{"formula": "Nb5Mo3", "sg": "Pmm2", "xc": "DFT-HSE06", "computed band gap [eV]": 0.00}
{"formula": "Cu2HgBrCl2I", "sg": "P1", "case": "(001) in-plane biaxial strain of -0.8%", "xc": "DFT-HSE06", "computed band gap [eV]": 1.78}
{"formula": "TiPt4Al", "sg": "Cmmm", "case": "+3% biaxial strain in (001), no Poisson relaxation", "xc": "DFT-HSE06", "computed band gap [eV]": 0.00}
{"formula": "Zr2MoAu", "sg": "P4/mmm", "xc": "DFT (LDA)", "computed band gap [eV]": 0.00}
{"formula": "Na5H4F", "sg": "R-3m", "xc": "SCAN", "computed band gap [eV]": 4.14}
{"formula": "LiTiNO", "sg": "P-6m2", "case": "at the lattice parameters of LiHfNO", "xc": "r²SCAN50", "computed band gap [eV]": 4.17}
{"formula": "Hf3ZrSb2", "sg": "C2/m", "xc": "DFT-PBEsol", "computed band gap [eV]": 0.00}
{"formula": "CsSrInI6", "sg": "P312", "xc": "LC-ωPBE+SOC", "computed band gap [eV]": 7.28}